First-principles data

Formula; Space group; Functional; HSE06 hole DOS mass [m0]
YSc2N3; #164; HSE06 with spin-orbit coupling where it matters, at 300 K; 0.54